{"compound": "α-cristobalite SiO2(101) with OSiMe3 and OH coverages of 2.4 and 2.4 nm⁻²", "system": "Cl atom (bonded to Al) of intact adsorbed AlMe2Cl, at a coverage of 0.61/nm²", "method": "HSE06 ΔSCF on r²SCAN+rVV10 geometries", "remark": "its lab check passed, but had no case like this; one of several forms of this termination", "Cl 2p3/2 XPS peak position on a binding-energy scale zeroed at the adsorbate-free surface's vacuum level and calibrated with one measured line [eV]": 203.19}
{"compound": "(2×2)-O/Ru(0001) (0.25 ML, hcp hollow)", "system": "Cl atom (bonded to Si, and to Ru of the surface) of intact adsorbed SiCl4, at a coverage of 0.99/nm²", "method": "r²SCAN ΔSCF on r²SCAN+rVV10 geometries", "remark": "its lab check passed, but had no case like this; at best metastable, as a reacted form is lower", "Cl 2p3/2 core-level binding energy (CLBE, Fermi-level reference, aligned to one measured peak) [eV]": 200.28}